Computed values

HSE06+SOC gives holes in huntite-type YSc3(BO3)4 a Seebeck coefficient at 600 K (doping 1e+18 per cm³) of 768 μV/K, a Seebeck coefficient at 600 K (doping 1e+19 per cm³) of 570 μV/K, a Seebeck coefficient at 600 K (doping 1e+20 per cm³) of 373 μV/K and a Seebeck coefficient at 600 K (doping 1e+21 per cm³) of 184 μV/K. r2SCAN+SOC gives LaMgGa (P-62m) (remark: The undoped crystal's own electrons and holes change the coefficient by 10 μV/K or more up to 10²⁰ per cm³ at 300 K, up to 10²¹ at 600 K and up to 10²¹ at 900 K, and the second set's often at heavier doping and lower temperature too. Those values, of which some even have their sign reversed, hang on the overlap, and on giving electrons and holes the same relaxation time. r2SCAN can close a real gap. HSE06 gives these bands no gap) a undoped Seebeck coefficient with scattering by density of states (300 K) of 18 μV/K, a undoped Seebeck coefficient with scattering by density of states (600 K) of 16 μV/K and a undoped Seebeck coefficient with scattering by density of states (900 K) of 12 μV/K. r²SCAN predicts that TaMnIrAl (F-43m) (300 K) has a lattice thermal conductivity of 28 W/(m K), an isotopically pure lattice thermal conductivity of 29 W/(m K), a lattice thermal conductivity in 100 nm grains of 14 W/(m K), a lattice thermal diffusivity of 11 mm²/s, an isochoric heat capacity of 2.67 MJ/(m³ K) and a heat capacity weighted anharmonic linewidth percent of frequency of 0.29. r²SCAN predicts that LiNbO3-type zinc metatitanate (R3c) (300 K) has a lattice thermal conductivity (a) of 5.2 W/(m K), a lattice thermal conductivity (b) of 5.2 W/(m K) and a lattice thermal conductivity (c) of 5.7 W/(m K). r2SCAN+SOC predicts that holes in Ca2ScTaO6 (P21/c) has a Seebeck coefficient at 900 K (doping 1e+18 per cm³) of 916 μV/K, a Seebeck coefficient at 900 K (doping 1e+19 per cm³) of 718 μV/K, a Seebeck coefficient at 900 K (doping 1e+20 per cm³) of 520 μV/K and a Seebeck coefficient at 900 K (doping 1e+21 per cm³) of 325 μV/K. r2SCAN+rVV10 gives C6H4LiNO3 (C2/c) a mean on site force constant (Li) of 78 N/m, a mean on site force constant (C) of 814 N/m, a mean on site force constant (O) of 386 N/m, a mean on site force constant (N) of 820 N/m and a mean on site force constant (H) of 231 N/m. r²SCAN predicts that K3YV2O8 (P-3m1) has an energy above hull of 6 meV/atom, a cohesive energy of 5.57 eV/atom and a density of 3.17 g/cm³. r2SCAN+U gives Ga2CrVO6 (R3) a spontaneous polarisation of 93.0 μC/cm² and a switching barrier upper bound of 127 meV/atom.